r2SCAN run on alpha-aluminum trifluoride finished: wavenumber of the lowest-lying optical phonon at the Brillouin zone centre (negative if imaginary) = 119.4 cm-1, ε_∞ (isotropic average) = 1.929, orientationally averaged refractive index in the long-wavelength limit = 1.389, refractive index difference n_e − n_o = 0.001 [measured: refractive index 1.376]
SevenNet-l3i5 (machine-learned potential) run on LiPtGa₂ [Fm3̄m] finished: E_f = -0.62 eV/atom